SrO2 (Pnma) by GGA-PBEsol → lattice constant a 8.183 Å, lattice constant b 4.868 Å, lattice constant c 5.155 Å, density 3.869 g/cm³, mean distance to the nearest neighbour 1.819 Å, shortest distance from O to its first shell of neighbours 1.486 Å [observed: SrO2 (tetragonal, I4/mmm): density = 4.78 g/cm³ (298 K)]